First-principles data

With PET-OMat-S+D3(BJ) (machine-learned potential), we obtain for trigonal NaCaLaI6 (space group P312) a lowest ω_opt(Γ) (< 0 if imaginary) of 26.45 cm^-1. Calculations on InGa2Sb3 (space group I-4m2) with DFT-PBEsol yield a lowest ω_opt(Γ) (< 0 if imaginary) of 41.11 cm^-1. Calculations on tetragonal CoCu2 (space group I4/mmm) with DFT-PBE yield a lowest ω_opt(Γ) (< 0 if imaginary) of 141.3 cm^-1. With PET-OMat-S (machine-learned potential), we obtain for trigonal LiFeSSe (space group P3m1) a lowest ω_opt(Γ) (< 0 if imaginary) of 60.10 cm^-1. With MACE-MPA-0+D3(BJ) (machine-learned potential), we obtain for InSb3Se3Te3 (space group Cm) a lowest ω_opt(Γ) (< 0 if imaginary) of 39.07 cm^-1. Calculations on rhombohedral ordered GaTe0.5S0.5 (space group R3m) with rev-vdW-DF2 yield a lowest ω_opt(Γ) (< 0 if imaginary) of 57.33 cm^-1. With EAM (force field), we obtain for rhombohedral AgCuAl2 (space group R3m) a lowest ω_opt(Γ) (< 0 if imaginary) of 71.30 cm^-1. Calculations on trigonal SnGe2SeTe2 (space group P3m1) with DFT-PBEsol yield a lowest ω_opt(Γ) (< 0 if imaginary) of 44.77 cm^-1.